r2SCAN+rVV10 gives a surface Si atom (bonded to 4 Ni and Si, and to C of the adsorbate; 0.1 Å above the adsorbate-free surface's top heavy atom; one of 2 alike) beside reacted RuCp2 (rearranged) on bare, unpassivated NiSi(010) (space group No. 62, Pnma setting, b shortest) (coverage 0.89 per nm²) (remark: the thin slab distorts; the surface is metastable, as it has a lower form; other products may be lower) a Si-Ni bond length (min) of 2.26 Å, a longest Si–Ni bond of 2.40 Å, a length of the Si–Si bond of 2.47 Å and a surface–adsorbate Si–C bond length of 1.92 Å.